First-principles data

Within PET-OMat-S (machine-learned potential), Y2ZnGeO6 (space group #148) (remark: without LO-TO splitting) is found to have a highest-frequency Γ mode without LO–TO splitting of 658 cm⁻¹.
GaCuBa (space group #129) was studied in optB88-vdW, where its average DOS within approximately ±0.2 eV of the Fermi level equals 0.740 states/eV per atom.